Computed values

Within r2SCAN+rVV10, Ba-W co-doped m-Hf0.5Zr0.5O2 (P21/c), 6.25 cat% Ba and 6.25 cat% W (fully relaxed Hf14Zr14Ba2W2O64 supercell, one special quasi-random structure) is found to have a mean Bader charge on Ba atoms of 1.55 e, a mean Bader charge on Hf atoms of 2.72 e, a mean Bader charge on Zr atoms of 2.68 e, a mean Bader charge on W atoms of 3.16 e and a mean Bader charge on O atoms of -1.33 e.